DFT results

Crystal & Symmetry & System & Method & Result \\
\hline
GaAgTeS & Cc, No. 9 & (010) surface & r2SCAN+rVV10 & specific surface energy 0.44 J m⁻² \\
La₂SrSe₄ & I-42d, No. 122 & - & G0W0 from r2SCAN (with r2SCAN's spin-orbit coupling added) & calculated spin-orbit-corrected G0W0 minimum direct gap 3.06 eV; lowest direct bandgap relative to the fundamental bandgap (one-shot GW with spin-orbit interaction) 0.00 eV \\
Mo₂CuTmO₈ & P2/c, No. 13 & - & HSE06 hybrid DFT & cell volume per atom 12.1 Å³ per atom \\
A15 OsNb₃ & - & - & r2SCAN meta-GGA & compression modulus 237 GPa \\